First-principles data

Calculations on monoclinic Al$_3$PAsSb in Cm, monoclinic (at a pressure of 1.5 GPa) with r2SCAN yield a unit-cell parameter a of 13.44 Å, a length of lattice vector b of 4.054 Å, a lattice constant c of 5.729 Å, a calculated density of 3.628 g cm⁻³, a nearest-neighbor distance averaged over all atoms of 2.424 Å and a minimum first-shell distance around As of 2.446 Å.
With r2SCAN, we obtain for orthorhombic Li$_3$IrO$_4$ in Cmmm, orthorhombic (remark: not the ground state) a unit-cell parameter a of 5.915 Å, a length of lattice vector b of 7.938 Å, a lattice constant c of 3.063 Å, a calculated density of 6.398 g cm⁻³ and a nearest-neighbor distance averaged over all atoms of 1.966 Å.